Calculated properties

With DFT-PBEsol, we obtain for ZrAuCu4 intermetallic in P6/mmm, no. 191 a single-crystal elastic constant C33 of 191.2 GPa, a single-crystal elastic constant C44 of 46.82 GPa, a Voigt-Reuss-Hill Poisson ratio ν_VRH of 0.349, a speed of sound (longitudinal, polycrystalline) of 4.579 km s⁻¹, an aggregate shear-wave velocity VS of 2.205 km s⁻¹ and a θD from elastic constants of 304.6 K. Calculations on RbNa2TeF in P4/mmm with DFT-HSE06 yield a calculated bandgap of 2.25 eV. With rigid-ion Morse (force field), we obtain for LiNbO3-type zinc metagermanate (+3.6% shear strain between [1-100] and [11-20]) a total energy per atom referenced to zero strain of 5.037 meV/atom and a shear stress τ of 4.722 GPa. With DFT-HSE06, we obtain for potassium barium vanadium oxide (KBaV2O6) in Fm-3m, no. 225 a Voigt-Reuss-Hill Poisson ratio ν_VRH of 0.232, a speed of sound (longitudinal, polycrystalline) of 8.309 km s⁻¹, an aggregate shear-wave velocity VS of 4.907 km s⁻¹ and a θD from elastic constants of 721.8 K.